## H/Si(110) (H-capped everywhere but the reacting site), gain peak (mostly the antisymmetric stretch of H bonded to Ge and Si) in the infrared difference spectrum (after less before, reacting groups only, field normal to the surface, 20 cm-1 line width) of the step GeH3* → GeH* + H2(g) (at two bonded surface atoms (Si-GeH3 and Si-H)), 1.3 nm² surface cell
r²SCAN+rVV10 results
remark: not checked against measurements; this method's intensities are noisy on Si and Ge, and weak ones by twofold or more; the product may have lower forms
IR intensity increase ΔI per cell, as one line of the same peak height: 35 km/mol

## hydroxylated (101) face of α-cristobalite SiO<sub>2</sub> with 4.9 OH nm⁻² present as single silanols, gain peak (mostly the O-H stretch of hydrogen-bonded OH bonded to Si) in the infrared difference spectrum (after less before, reacting groups only, field normal to the surface, 20 cm-1 line width) of the step O-HfCl3* + H2O → O-HfCl2(OH)* + HCl (earlier: HfCl4 binds at O-H and loses Cl as HCl), 1.6 nm² surface cell
r²SCAN+rVV10 results
remark: not checked against measurements; the product may have lower forms
IR intensity increase ΔI per cell, as one line of the same peak height: 270 km/mol